* ScB12 contact on diamond(111): r2SCAN with HSE06 band edges (remark: this method failed its lab check) electron barrier height 4.71 eV, hole barrier height 0.58 eV
* NbRh3 contact on SiGe(110): DFT-r2SCAN interface energy -0.62 J/m^2
* cubic MgPd(100)/monoclinic NdSe2(100) contact: r2SCAN+rVV10 with HSE06 band edges (remark: this method failed a lab check: a barrier's change between two metals on one substrate; 4f levels left out) electron barrier height -0.24 eV, hole barrier height 0.68 eV
* tetragonal FePt(001) on monoclinic Ni3Sn4(001): r2SCAN+rVV10 work of separation 3.73 J/m^2, shortest nearest-neighbor distance across the interface 2.53 Å, contact potential difference Φ(FePt) − Φ(Ni3Sn4) -0.15 eV